| crystal | space group | theory | result |
|---|---|---|---|
| triclinic SbPS₄ | P1̄ | r2SCAN+rVV10 | mass density 3.03 g/cm³; E_compound − E_competing phases -63 meV/atom; cohesive energy Ec 3.43 eV/atom |
| tetragonal V₂Ba₂O₅ | P4/mmm | r2SCAN meta-GGA | shear elastic modulus 65 GPa; modulus of elasticity 167 GPa |
| cubic In₅La₃O₁₂ | Ia3̄d | r2SCAN meta-GGA | hole polaron level depth (ε_pol − E_VBM) 1.69 eV; hole self-trapping energy 0.44 eV; depth of the self-trapped hole level on O 1.69 eV |
| Cs2PbTe2 | P21/c | HSE06 hybrid DFT | theoretical bandgap energy 1.7 eV |